Calculated properties

Task: estimate the r²SCAN, of the electrons alone, at long wavelengths result for Bi2WO6 (Aea2, #41).
Answer: birefringence δ 0.047 and real part of the refractive index 2.379

Task: estimate the r²SCANh, of the electrons alone, at long wavelengths result for AgScS2 (R3m).
Answer: birefringence δ 0.063 and real part of the refractive index 2.609